When the (C_O + Mg_Zr) complex in monoclinic ZrO₂ (space group P2₁/c) (charge 0, spin 1, on the O site with 3 Zr at a mean 2.09 Å, about C1 symmetry, nucleus: Zr with 6 O at 2.11 to 2.20 Å and 1 C at 2.36 Å, 2.36 Å from the atom with the most spin) is calculated with DD-PBE0 on HSE06 geometries, the quadrupole coupling eQVzz/h of ⁹¹Zr is -43.4 MHz and the net spin on the atom (in its Voronoi cell) is 0.097 electrons.